GGA-PBEsol predicts that Sc3RhCu2Ge3 [Amm2] has a density of states within about 0.2 eV of the Fermi level of 0.539 states/eV per atom.

PET-OMat-S (machine-learned potential) gives Fe₅WSi₄ [P4/mmm, no. 123] a bulk modulus of 247 GPa.

r²SCAN predicts that MgNi₂O₃ [Cmmm, no. 65] (cell parameters taken from MgCu₂O₃) has a density of states within about 0.2 eV of the Fermi level of 0.487 states/eV per atom, a spin polarisation near the Fermi level of -42.01 % and a largest spin moment on one atom of 0.773 μB.

GGA-PBEsol gives KU2Te6 [Immm] a lattice constant a of 4.156 Å, a lattice constant b of 6.047 Å, a lattice constant c of 23.16 Å, a density of 7.307 g/cm³, a mean distance to the nearest neighbour of 3.094 Å and a shortest distance from K to its first shell of neighbours of 3.565 Å.